Computed values

- deposition of Mo5Si3(s) from 5 Mo(CO)6(g) and one Si3H8(g) with release of 30 CO(g) and 4 H2(g): optB88-vdW//rev-vdW-DF2 (remark: this method missed its lab check, putting depositions too far uphill) electronic reaction energy ΔEr 22.12 eV, thermodynamic driving force as ΔG of reaction at 200 °C, each gas at 1 bar 1.90 eV, thermodynamic driving force as ΔG of reaction at 300 °C, each gas at 1 bar -1.93 eV, thermodynamic driving force as ΔG of reaction at 400 °C, each gas at 1 bar -5.72 eV
- GaP, (V_{Ga}–Te_{P}) defect complex, ground-state configuration in each charge state: DFT-r2SCAN (remark: the spin is unsure; not checked against measurements) charge-state transition level (0/−1) referenced to the VBM 0.37 eV, d(ET − EV)/dp, 0/-1 level -11 meV/GPa, pressure coefficient of EC − ε(0/-1) -8 meV/GPa
- molybdenite (MoS2) (space group P6_3/mmc), (Re_{Mo}–N_{S}) defect complex, 2H polytype, at the measured lattice, charge 0, Cs symmetry, local vibrational mode: the 3rd highest of 4: DFT-r2SCAN mode kinetic energy fraction on the defect N 0.93, squared amplitude of the normalized mass-weighted eigenvector on a Mo atom 2.03 Å from the defect N 0.02, polar angle θ of the displacement relative to c (defect N) 88 °
- the gas-phase protolysis Rh(NH2)Cl2 + NH3 → Rh(NH2)2Cl + HCl: ωB97M-V//ωB97X-D3(BJ) (remark: this method missed its lab check on transition metals' reaction enthalpies) heat of reaction ΔH at 298 K 42.1 kJ mol⁻¹, reaction free energy ΔG at 100 °C and 1 bar 50.4 kJ mol⁻¹, reaction free energy ΔG at 200 °C and 1 bar 52.2 kJ mol⁻¹, reaction free energy ΔG at 300 °C and 1 bar 53.8 kJ mol⁻¹, reaction free energy ΔG at 400 °C and 1 bar 55.2 kJ mol⁻¹
- Bi_4/ML-MoTe2 (ML = monolayer), most stable 3D or vertical isomer: r2SCAN+rVV10 shortest Bi-Bi distance in the cluster 2.98 Å, min. distance to a surface tellurium atom 4.01 Å, net atomic charge summed over the cluster, Bader method 0.10 e, Σm_Hirshfeld over the cluster atoms (spin only) 0.0 μB, adhesion energy of the cluster to the support, without cluster relaxation energy (positive = attractive) 0.69 eV
- YF3(010), ligand transfer F* + TiCl4 → Cl* + TiFCl3, which hands Cl to a top Y atom (originally bonded to 8 F), cell area 1.66 nm²: r2SCAN+rVV10 zero-point energy correction to the pre-reaction adsorption energy 0.03 eV, zero-point vibrational energy correction to the overall reaction energy, separated reactants to separated products 0.00 eV
- SiBrCl3* → SiCl3* + Br* elementary reaction on Si-terminated ZrSi2 ((021) facet, axes c < a < b): harmonic transition-state theory on r2SCAN+rVV10//rev-vdW-DF2 (remark: the same calculation in rev-vdW-DF2 missed its lab check on barriers; DFT didn't follow the whole path) 200 °C forward rate constant, log10(k/s⁻¹) 9.3, 300 °C forward rate constant, log10(k/s⁻¹) 9.8, 400 °C forward rate constant, log10(k/s⁻¹) 10.2, log10 of the reverse rate constant in s⁻¹ at 300 °C, per site at unit coverages -7.1, log10 of the reactive sticking coefficient at 300 °C -3.5
- reaction Ir(CH2CHCHCH)(Cp)* → Ir(Cp)* + CH2CHCHCH* on Ir(100): harmonic transition-state theory on optB88-vdW//rev-vdW-DF2 (remark: the same calculation in rev-vdW-DF2 missed its lab check on barriers) 200 °C forward rate constant, log10(k/s⁻¹) 9.3, 300 °C forward rate constant, log10(k/s⁻¹) 9.9, 400 °C forward rate constant, log10(k/s⁻¹) 10.4, log10 of the reverse rate constant in s⁻¹ at 300 °C, per site at unit coverages 2.6
- intermediate in the gas-phase ligand metathesis PtH3F3 + SiH4 → PtH4F2 + SiH3F, triplet, whose only reacting bonds are the old Pt-F and the new Si-F: ωB97X-D3(BJ) (remark: a species has a lower, rearranged form) entropy with respect to the infinitely separated reactants (298 K, 1 bar) -92.2 J/(mol K)
- gaseous Nb(O)H(OiPr)2, name: hydridodiisopropoxooxoniobium: binary-encounter-Bethe (BEB) theory on Hartree-Fock orbitals with an ωB97M-V threshold (remark: not checked against measurements) electron-impact total ionization cross section (TICS) at 100 eV 23.1 Å², electron-impact total ionization cross section (TICS) at 200 eV 19.0 Å², electron-impact total ionization cross section (TICS) at 500 eV 11.5 Å², electron-impact total ionization cross section (TICS) at 1000 eV 7.05 Å²
- CO2* ⟶ CO* + O* on a 11.2 nm⁻² CO-precovered, Al-terminated RuAl(100) surface, A = 1.07 nm²: harmonic transition-state theory on optB88-vdW//rev-vdW-DF2 (remark: the same calculation in rev-vdW-DF2 missed its lab check on clean surfaces' barriers; an adsorbed state may be short-lived; the layer rearranges into a higher form than its reference, and a lower one may exist) 200 °C forward rate constant, log10(k/s⁻¹) 0.3, 300 °C forward rate constant, log10(k/s⁻¹) 2.1, 400 °C forward rate constant, log10(k/s⁻¹) 3.4
- interstitial H in the HfSiO4/Si(001) interface region, 0.1 Å into the Si from interface 1, the upper (001) face of Si against HfSiO4, bonded to 1 O at charge +1, bonded to 1 Si at charge -1: DFT-r2SCAN (remark: one site in one model; shallow levels aren't counted; includes a wider rearrangement of the stack; its depth differs with its charge) q(EF = E_VBM), Si 1 e, defect charge state with the Fermi level at the Si conduction band edge -1 e